Task: estimate the LDA result for the Ga_Te defect (site 1 of 3) in monoclinic As2Te3 (1 out of 18) (remark: doubtful: it includes the strain energy of another functional's geometry).
Answer: substitution energy 0.6 eV

Q: What does TM give for the Sb_Sn defect in Heusler TiNi2Sn (1 out of 8) (remark: doubtful: it includes the strain energy of another functional's geometry)?
A: The substitution energy is 0.2 eV.

Task: estimate the LDA result for the Cl_Te defect in Mo2Se3Te in P-6m2 (1 out of 6) (remark: doubtful: it includes the strain energy of another functional's geometry).
Answer: substitution energy -0.5 eV

Q: What does HSE06+D3(BJ) give for As substituting for Se (site 2 of 2) in Ti3S4Se2 in P3m1 (1 in 8)?
A: The substitution energy is 1.8 eV.

Task: estimate the PET-OMat-S (machine-learned potential) result for the Ni_In defect (11-fold site) in Pt2In3 in P-3m1 (1 out of 18).
Answer: substitution energy 1.1 eV

Task: estimate the r2SCAN+D3(BJ)-ATM result for the Cl_Te defect in Zr6RuTe2 in P31m (1 out of 6).
Answer: substitution energy 1.4 eV

Task: estimate the LDA result for the Hf_Zr defect (14-fold site) in Zr3Sb4 in I4/mmm (1 out of 15) (remark: doubtful: it includes the strain energy of another functional's geometry).
Answer: substitution energy 0.5 eV

Task: estimate the HSE06 result for the Ba_Lu defect in hexagonal LuH3 (1 out of 6).
Answer: substitution energy 4.0 eV

Task: estimate the PBEsol result for the Sn_Al defect in Ag7Al in Fm-3m (1 out of 4).
Answer: substitution energy 0.2 eV

Q: What does r²SCAN give for the Ag_Ti defect in Ti2WRu6Al3 in P-3m1 (1 out of 6)?
A: The substitution energy is 3.6 eV.

Q: What does r²SCAN give for the K_Sr defect in K2NiF4-type Sr2RuO4 (1 out of 10)?
A: The substitution energy is 3.1 eV.

Task: estimate the HSE06+D3(BJ) result for the Sn_Sb defect (site 2 of 4) in Sb4SeTe5 in R3m (1 out of 16) (remark: doubtful: it includes the strain energy of another functional's geometry).
Answer: substitution energy -0.4 eV

Q: What does PBEsol give for Ga substituting for Ge (5-fold site) in La3Pd4Ge4 in C2/m (1 in 12)?
A: The substitution energy is 0.2 eV.

Task: estimate the OFR2 result for the Cr_V defect in tetragonal spinel ZnV2O4 (1 out of 8) (remark: doubtful: it includes the strain energy of another functional's geometry).
Answer: substitution energy 0.8 eV

Task: estimate the SevenNet-0 (machine-learned potential) result for the In_Zn defect in spinel Sc2ZnO4 (1 out of 4).
Answer: substitution energy 0.6 eV

Q: What does rVV10 give for the Hf_Ta defect in 1T-TaS2 (1 out of 9)?
A: The substitution energy is -1.4 eV.